Computed values

- amorphous In-Ga oxide (In:Ga = 1:5), In atom (neighbours O at 2.08, 2.11, 2.18, 2.18 and 2.35 Å; H at 2.00 Å; nearest metal Ga at 3.08 Å; 2.0 Å from the defect) at an O vacancy holding two H (charge +1; as two H on metals; the missing O was bonded to 1 In and 3 Ga; nearest metals Ga at 2.1 Å, Ga at 2.3 Å, In at 2.3 Å, Ga at 2.9 Å and In at 3.6 Å): HSE06 on r2SCAN geometries (remark: a learned potential made the glass; the structure isn't a minimum in HSE06; this method's Ga and In couplings were 30 to 70% too small in two measured radicals; the isotropic part lacks core polarization; this form is never the stable one in HSE06) isotropic part of the ¹¹⁵In hyperfine tensor 18.2 MHz, A_min(¹¹⁵In) (hyperfine principal value of smallest magnitude) 16.2 MHz, intermediate-magnitude principal value of the ¹¹⁵In hyperfine tensor 16.8 MHz, principal value of A(¹¹⁵In) with the largest magnitude 21.7 MHz
- porous organosilicate glass (SiCOH) with two methyl groups to three Si (modelled as Si27C18O45H54), reaction Si-O + NH3 → Si-NH2 + H-O of one molecule with one Si-O bond, at one 1.63 Å bond picked for a low product, with the attacked Si bonded to 3 O and 1 C, and the leaving O to 2 Si at an angle of 138° to the bond: transition-state theory on r2SCAN+rVV10 (remark: not checked against measurements; the glass is a bond-switching model; may be several orders of magnitude too high; no tunnelling or back reaction) log10 of the first-order rate constant in s⁻¹ at 25 °C for a molecule adjacent to the bond -17.6, decadic logarithm of the rate in s⁻¹, normalised per bond, with the dissolved molecules in equilibrium with 1 bar of gas at 25 °C -18.0
- pristine Ru(0001), H2 adsorbed, 1.01 nm² cell, gas at 10 Pa: transition-state theory on optB88-vdW//r2SCAN+rVV10 (remark: not checked against measurements; the adsorbed molecule has a nearly broken bond) log₁₀ of the equilibrium fractional surface coverage of the undissociated molecule at 250 °C, reactions excluded -5.8
- GaAs(110) with full OH coverage of the surface Ga sites and full H coverage of the surface As sites (one per site), reaction O-H* + HfCl4 → O-HfCl3* + HCl (first ligand exchange), 1.35 nm² cell: r2SCAN+rVV10 d(H–Cl) at the TS (bond formed) 1.43 Å, d(Hf–O) at the TS (bond formed) 1.98 Å, transition-state interatomic distance of the O–H bond broken in the reaction 1.40 Å, transition-state interatomic distance of the Hf–Cl bond broken in the reaction 3.42 Å, lower bound on the imaginary mode frequency at the first-order saddle point 176 cm⁻¹
- reaction CF3CF=CHF(g) + e⁻ → CF3CFCH(g) + F⁺(g) + 2e⁻, parent molecule: (Z)-1,2,3,3,3-pentafluoropropene: CCSD(T)//ωB97X-D3(BJ) thermochemical threshold at 0 K 22.52 eV
- SiH2CH3* on Ni/Si-terminated NiSi(111): rev-vdW-DF2 shortest bond between an Si atom of the adsorbate and an Si atom of the surface 2.36 Å, C–H bond distance in the adsorbate 1.10 Å, C–Si bond distance in the adsorbate 1.88 Å, Si–H bond distance in the adsorbate 1.50 Å
- antipolar orthorhombic (Pbca) HfO2 with La on 6.25% of the cation sites and compensating vacancies on 1.56% of the O sites, with the dopants filling adjacent cation planes in turn, normal to the polar phase's c axis, stress-free, Hf30La2O63 cell: r2SCAN+rVV10 Bader charge of La (average) 2.11 e, Bader charge of Hf (average) 2.73 e, Bader charge of O (average) -1.36 e
- gas-phase reaction B(SMe)3 → B(SMe)2 + SMe: PBE0-D3(BJ) (remark: not checked against measurements) bond-breaking enthalpy at 298 K 401.6 kJ mol⁻¹, molar reaction entropy Δ_rS_m at 298 K and 1 bar 196 J/(mol K)
- O vacancy near an interface of the HfO2/SiO2/Si(110) stack, 1.0 Å into the amorphous SiO2 from interface 2, the first interface of SiO2 with HfO2, at a site bonded to 2 Hf + 1 Si: DFT-HSE06 (remark: one site in one model; includes a wider rearrangement of the stack; this method missed its lab check) U_eff = E(q+1) + E(q−1) − 2E(q) at q = +1 -0.68 eV
- amorphous In-Ga oxide (In:Ga = 3:1), In atom (bonded to 4 O and 1 H; to 6 O without the defect; 1.79 Å from the defect) at an O vacancy holding two H (charge +2; as one H on metal and a hydroxyl; the missing O was bonded to 1 In and 2 Ga; nearest metals In at 1.8 Å, Ga at 1.8 Å, Ga at 2.7 Å, Ga at 2.9 Å and Ga at 3.5 Å): LAK on r2SCAN geometries (remark: such values missed their lab check, which had only other elements; a learned potential made the glass) ¹¹⁵In quadrupolar coupling constant C_Q 283 MHz
- SiH4 on amorphous SiO2 (4.1 F per nm²), coverage 0.69 per nm², intact: CCSD(T)-corrected RPA+rSE//r2SCAN+rVV10 (remark: not checked against measurements; one small patch, and a learned potential made the glass; the surface is metastable, as it has a lower form) adsorption energy E_ads (negative = exothermic) -0.23 eV
- bare Mo(110) surface, Cu atom (in C10H14CuO4; bonded to O and C, and to 3 Mo of the surface) of the adsorbed product of the step Cu(acac)2 → Cu(acac)* + acac*, coverage 0.89 per nm²: r2SCAN+rVV10 (remark: the product may have lower forms) Cu–O bond length 2.07 Å, Cu–C bond length 2.09 Å, shortest Cu–Mo_surf bond distance 2.59 Å, longest Cu–Mo bond length to the surface 2.70 Å, z coordinate relative to the highest non-hydrogen atom of the slab without adsorbate 2.0 Å